First-principles data

According to GGA-PBEsol, CsOsF6 (R-3m) (+1.2% shear strain between [1-100] and [11-20]) has a net spin moment of 0.38 Bohr magnetons per atom.
According to PBEsol+SOC, CrMn2Ni (#123) (under uniaxial strain of +1.5% in the [100] direction) (remark: doubtful) has a net spin moment of 1.20 Bohr magnetons per atom.
According to HISS, Cu2MnI4 (#121) has a net spin moment of 0.00 Bohr magnetons per atom.
According to r2SCAN+rVV10, CrRh4 (I4/m) (-0.5% uniaxial strain along [100]) has a net spin moment of 0.34 Bohr magnetons per atom.